Crystal; Symmetry; Method; Result
K2Ti(IO3)6; #148; r2SCAN; "⟨q_Bader⟩(K) 0.90 e; ⟨q_Bader⟩(Ti) 2.40 e; ⟨q_Bader⟩(I) 2.72 e; ⟨q_Bader⟩(O) -1.14 e"
Ge3AsP2; #12; r²SCAN+rVV10; "⟨q_Bader⟩(Ge) 0.44 e; ⟨q_Bader⟩(As) -0.31 e; ⟨q_Bader⟩(P) -0.51 e"
Mg3CoAl3Si2; #189; r2SCAN; "⟨q_Bader⟩(Mg) 1.60 e; ⟨q_Bader⟩(Co) -3.76 e; ⟨q_Bader⟩(Al) 1.35 e; ⟨q_Bader⟩(Si) -2.54 e"
Sc2Cr3Si4; #92; r2SCAN; "⟨q_Bader⟩(Sc) 1.49 e; ⟨q_Bader⟩(Cr) 0.46 e; ⟨q_Bader⟩(Si) -1.09 e"
Ti2Au3Al; #10; r2SCAN; "⟨q_Bader⟩(Ti) 1.42 e; ⟨q_Bader⟩(Au) -1.54 e; ⟨q_Bader⟩(Al) 1.76 e"
K4P3; Cmcm; r²SCAN+rVV10; "⟨q_Bader⟩(K) 0.74 e; ⟨q_Bader⟩(P) -0.99 e"
TiNbRu2; #225; r2SCAN; "⟨q_Bader⟩(Ti) 1.44 e; ⟨q_Bader⟩(Nb) 1.14 e; ⟨q_Bader⟩(Ru) -1.29 e"
Sr2CuIn8; #123; r2SCAN; "⟨q_Bader⟩(Sr) 1.24 e; ⟨q_Bader⟩(Cu) -0.39 e; ⟨q_Bader⟩(In) -0.26 e"
Hf2Ni3Sn2; R3m; r2SCAN; "⟨q_Bader⟩(Hf) 1.56 e; ⟨q_Bader⟩(Ni) -0.85 e; ⟨q_Bader⟩(Sn) -0.28 e"
Cu3Au2Zn4; #12; r2SCAN; "⟨q_Bader⟩(Cu) 0.06 e; ⟨q_Bader⟩(Au) -0.81 e; ⟨q_Bader⟩(Zn) 0.37 e"
RbSn3Cl7; C2/m; r²SCAN+rVV10; "⟨q_Bader⟩(Rb) 0.88 e; ⟨q_Bader⟩(Sn) 1.35 e; ⟨q_Bader⟩(Cl) -0.70 e"
YPb3; #221; r2SCAN; "⟨q_Bader⟩(Y) 1.55 e; ⟨q_Bader⟩(Pb) -0.52 e"
WFeCo2; Fm-3m; r2SCAN; "⟨q_Bader⟩(W) 0.41 e; ⟨q_Bader⟩(Fe) 0.30 e; ⟨q_Bader⟩(Co) -0.36 e"
Tl2Pb3I8; #12; r²SCAN+rVV10; "⟨q_Bader⟩(Tl) 0.63 e; ⟨q_Bader⟩(Pb) 1.01 e; ⟨q_Bader⟩(I) -0.54 e"
LaMg3Ga2; C2/m; r2SCAN; "⟨q_Bader⟩(La) 1.38 e; ⟨q_Bader⟩(Mg) 1.31 e; ⟨q_Bader⟩(Ga) -2.65 e"
Ba2Mg3AlSn4; #115; r2SCAN; "⟨q_Bader⟩(Ba) 1.25 e; ⟨q_Bader⟩(Mg) 1.45 e; ⟨q_Bader⟩(Al) 0.57 e; ⟨q_Bader⟩(Sn) -1.85 e"